When Mg₂Pb₃S₃Se₂ (No. 44) (under biaxial strain of +2% in the (001) plane) is calculated with HSE06 hybrid DFT, the lattice parameter a is 4.099 Å, the lattice parameter b is 5.973 Å, the unit-cell edge length c is 20.37 Å, the ρ is 6.155 g/cm3, the mean nearest-neighbour (NN) spacing is 2.765 Å and the distance from lead to the closest atom in its first coordination shell is 2.823 Å.

We ran MACE-MPA-0 (machine-learned potential) on HfMnSb (No. 129) and found that its isotropic shear modulus μ (Hill approximation) is 18.25 GPa, its Hill-averaged Young's modulus is 51.14 GPa, its elastic stiffness constant C11 is 125.4 GPa, its elastic stiffness constant C12 is 37.59 GPa, its elastic stiffness constant C13 is 82.42 GPa and its elastic stiffness constant C33 is 159.9 GPa.

We ran r2SCAN meta-GGA on TiP-type HfAs (P63/mmc) (+3% biaxial strain in the (0001) plane) and found that its (0001) out-of-plane strain is -2.702 %.

We ran MACE-MPA-0 (machine-learned potential) on Cu₂MnSe₄Y (No. 121) and found that its volume is 24.8 Å^3/atom.

In experiments on BClH4Na2O4 (P4/nmm), the refractive index is 1.503 (teepleite, at 589 nm, along c). When BClH₄Na₂O₄ (No. 129) is calculated with DFT (PBEsol), the lowest Γ-point phonon frequency excluding acoustic modes (imaginary reported as negative) is 113.5 cm⁻¹, the mean electronic dielectric constant ε∞ is 2.453, the orientationally averaged refractive index in the long-wavelength limit is 1.566 and the birefringence (ne − no) is -0.029.

When CS₂ (No. 136) (external pressure of 1 GPa) is calculated with DFT-LDA, the volume is 21.0 Å^3/atom.

When TiVPtS6 (Cm) (-3% biaxial strain in the (010) plane) is calculated with r2SCAN+D3(BJ), the total magnetic moment per atom is 0.11 μ_B/atom.

We ran DFT (PBEsol) on CdMn₃Se₂Te₂ (No. 160) (external pressure of 1.5 GPa) (remark: not the ground state) and found that its volume is 27.2 Å^3/atom.

We ran PET-MAD-S 1.6+D3(BJ) (machine-learned potential) on AlIn₃Se₄ (No. 1) and found that its volume is 28.0 Å^3/atom.

We ran DFT-LDA on Mn2Rh3Sb (P-3m1) and found that its N(E) within ~0.2 eV of EF is 0.643 states/eV per atom, its spin polarization P close to the Fermi level is -10.89 % and its maximum local spin moment is 3.831 μB.

We ran r2SCAN+D4 on Ag₆O₇Si₂ (No. 13) (remark: doubtful: it includes the strain energy of another functional's geometry) and found that its formation energy per atom is -1.34 eV per atom.

When C6H18Cr2N12 (R-3) (at 1 GPa) is calculated with rVV10 (remark: doubtful), the electron band mass is 4.28 m₀.